- clean W(110) + 7.1 H/nm², recoil ejection of WH from the surface, kick along the outward normal to the group WH as a whole with ligands that it shared with its neighbours, which has 10 W-W, 2 W-H and 2 H-W bonds to the surface and whose W lies 1.07 Å below the highest atom, 0.85 nm² cell at 0 K, one trajectory after a recoil of 11.43 eV: r2SCAN molecular dynamics emission angle with respect to the normal at the moment the tungsten escapes the surface 18 deg, kinetic energy of W parallel to the surface at the moment of escape 0.08 eV, kinetic energy of the substrate when W clears the surface 0.49 eV, max. displacement in the slab as the W gets clear 0.36 angstrom
- S-substituted monoclinic HfO2(-111) (6.9 S/nm² on O sites, starting from the bare surface), recoil ejection of HfS from the surface, kick along the outward normal to the group HfS as a whole with ligands that it shared with its neighbours, which has 4 Hf-S and 1 S-Hf bonds to the surface and whose Hf lies 1.21 Å below the highest atom, 1.31 nm² cell at 0 K, one trajectory after a recoil of 16.34 eV: r2SCAN molecular dynamics HfS3 desorption angle, measured from the normal as it comes clear 29 deg, in-plane centre-of-mass kinetic energy of the HfS3 group as it comes free 0.32 eV, rovibrational kinetic energy of HfS3 as it clears the surface 1.10 eV, E_kin of the slab at the instant the ejected HfS3 clears the surface 1.20 eV, max. displacement in the slab as the HfS3 group gets clear 0.89 angstrom
- rearranged form of amorphous Si3N4 with NH2 and NH, then modified (added HF: 6.9 per nm²), recoil ejection of SiF2(NH2)(NH3) from the surface, kick along the outward normal to the group fragment of 1 Si, 2 F, 2 N and 5 H as a whole, which has 1 Si-N bond to the surface and whose Si lies 1.24 Å below the highest atom, 1.16 nm² cell at 0 K, one trajectory after a recoil of 7.98 eV: r2SCAN molecular dynamics (remark: may be off, as the trajectory didn't conserve energy well; a learned potential made the glass) SiF2(NH2)2(NH3) desorption angle, measured from the normal as it comes clear 47 deg, in-plane centre-of-mass kinetic energy of the SiF2(NH2)2(NH3) group as it comes free 0.22 eV, rovibrational kinetic energy of SiF2(NH2)2(NH3) as it clears the surface 1.85 eV, E_kin of the slab at the instant the ejected SiF2(NH2)2(NH3) clears the surface 2.32 eV, max. displacement in the slab as the SiF2(NH2)2(NH3) group gets clear 2.81 angstrom
- (2×1)-reconstructed silicon (100) surface with one chlorine atom bonded to each dimer atom, recoil ejection of SiCl from the surface, kick 50° from the outward normal at a random open azimuth to the group SiCl as a whole, which has 3 Si-Si bonds to the surface and whose Si lies 1.94 Å below the highest atom, 1.18 nm² cell at 0 K, one trajectory after a recoil of 8.587 eV: r2SCAN molecular dynamics (remark: may be off, as the trajectory didn't conserve energy well) SiCl2 desorption angle, measured from the normal as it comes clear 40 deg, in-plane centre-of-mass kinetic energy of the SiCl2 group as it comes free 0.09 eV, rovibrational kinetic energy of SiCl2 as it clears the surface 0.36 eV, E_kin of the slab at the instant the ejected SiCl2 clears the surface 1.39 eV, max. displacement in the slab as the SiCl2 group gets clear 1.94 angstrom